crystal	space group	method	inverse range of the screening [Å⁻¹]
hexagonal Mg2Ti3O8	#186	a fit to the RPA's screening (on r2SCAN's bands)	1.40
monoclinic Ag2Ga2Se3S	#5	a fit to the RPA's screening (on r2SCAN's bands)	1.23